{"formula": "gaseous NbF4(NEtMe)", "case": "name: (ethylmethylamido)tetrafluoroniobium", "xc": "ωB97M-V//ωB97X-D3(BJ)", "change in the anion's energy on relaxing from the neutral's geometry [eV]": -0.87}